Calculations on LuHfTaO6 [P2/c] with DFT (r2SCAN) yield a magnetic moment of 0.0 μB per atom.